Q: What does HSE06 on r2SCAN+rVV10 geometries give for antipolar orthorhombic (Pbca) HfO2 with Si on 6.25% of the cation sites, with the dopants filling adjacent cation planes in turn, normal to the polar phase's c axis (stress-free, Hf30Si2O64 cell) (remark: not checked against measurements)?
A: The calculated band gap E_g (counting any defect levels) is 5.8 eV.

Q: What does HSE06 give for a germanium vacancy (V_{Ge}) in alpha-quartz germanium dioxide (space group No. 152) (lowest-energy structure taken separately for each charge) (remark: not checked against measurements)?
A: The (0/2-) defect level above the top of the valence band is 3.66 eV.

Q: What does r2SCAN+rVV10 give for the band of the bend of OH bonded to two Al (the highest in wavenumber of 3 such; 4 modes per cell) at the reacting site before the step O-H* + O-HfCl3* → (O)2HfCl2* + HCl (earlier: HfCl4 binds at O-H and loses Cl as HCl) on hydroxylated α-Al2O3(0001) slab bearing 15.3 bridging OH per square nanometer of surface (cell covering 1.4 square nanometres) (remark: such values missed their lab check in r2SCAN+rVV10)?
A: The harmonic freq. (intensity-weighted avg.) is 946 cm^-1 and the harmonic frequency ω of the deuterated analog (D for H) is 728 cm^-1.

Task: estimate the r2SCAN+rVV10 result for polar orthorhombic HfO2 doped with 6.25% Y (cation-site basis) with both compensating (1.56%) and uncompensated (1.56%) vacancies on the O sites (zero pressure, single Hf30Y2O62 SQS realization, uniform (no nucleation or domain walls) switching via Pbcm with through-plane O displacement past the cations) (remark: not checked against measurements).
Answer: transition-state energy for polarization switching, relative to the initial polar state 163.4 meV per formula unit, energy of the polarization-reversed state with respect to the starting state, for a fixed dopant arrangement 12.3 meV per formula unit and c-axis spontaneous polarization, half the polarization change on switching 67.3 μC/cm²